DFT results

Crystal  Symmetry  Method  Density of states within about 0.4 eV of the Fermi level [states/eV per atom]
O2PbZr2  I4/mmm, tetragonal  TM  0.453